First-principles data

BaGeNa2SSe3 [No. 36]; mBEEF (remark: doubtful: it includes the strain energy of another functional's geometry); energy relative to the Cm order: 3.333 meV/atom
TiCo4Pt [F-43m]; PBEsol; bulk modulus: 229 GPa
C2CuN3 [No. 62]; GAM (remark: doubtful: it includes the strain energy of another functional's geometry); formation energy: 0.3 eV/atom
Co4Sc3Ta [No. 123], (001)-plane biaxial strain: +2%; TPSS; density of states within about 0.2 eV of the Fermi level: 0.993 states/eV per atom